Computed values

Ta3Au2 [I4/mmm], (001) surface, 7.6 Å film / WC / near-Fermi-level density of states (DOS, window half-width ≈ 0.2 eV) 0.994 states/eV per atom
B2 PdCu, Rh_Pd, 1 in 16 / HSE (remark: doubtful: the average over energy may be far from the value at the Fermi level itself, and can even change the other way) / near-Fermi-level density of states (DOS, window half-width ≈ 0.4 eV) 0.638 states/eV per atom